Hf2Sn2Se3S5 (space group Cm, #8)
functional: PBE+D3(BJ)
volume: 23.4 Å^3/atom

IrCu (space group P-6m2, #187)
functional: MACE-MPA-0 (machine-learned potential)
volume: 13.4 Å^3/atom

MgPbS2 (space group Pmmn, #59)
functional: PET-OMAD-S (machine-learned potential)
volume: 21.7 Å^3/atom

InGaAsSb (space group Cm, #8)
functional: GGA-PBEsol
volume: 28.4 Å^3/atom